amorphous InGaZnO4 (cooled at 270 K/ps), O atom (bonded to 1 In, 1 Ga and 1 Zn at 1.86 to 2.09 Å), defect-free, quenched sample 1
functional: r²SCAN with semicore states
remark: such values missed their lab check; a learned potential made the glass
¹⁷O C_Q: 5.35 MHz

α-cristobalite SiO2(101) with 4.9 single silanols per nm², etch step (*NH)(*O)2SiF + H(g) → (*O)2SiHF + *NH• (H• breaking the Si-N back bond, from the Si side; NH in place of one of the site's O neighbours), 1.63 nm² cell
functional: RPBE//r²SCAN+rVV10
remark: not checked against measurements; the product is barely a minimum
energy of the product relative to the separated reactants: 1.74 eV